DFT results

HSE06 predicts that Be<sub>2</sub>Si<sub>2</sub>P<sub>3</sub>As in C2 has a unit cell dimension a of 5.151 Å, a cell length b of 5.157 Å, a c lattice constant of 6.294 Å, a theoretical density of 2.944 g/cm³ and a mean nearest-neighbour distance of 2.196 Å.
HSE06 gives MgCd<sub>2</sub>Hg<sub>2</sub>Se<sub>5</sub> in I-4m2 a unit cell dimension a of 4.334 Å, a c lattice constant of 30.52 Å, a theoretical density of 6.055 g/cm³, a mean nearest-neighbour distance of 2.641 Å, a d<sub>min</sub>(Cd–first shell) of 2.660 Å and a first-shell Cd bond distance (max.) of 2.664 Å.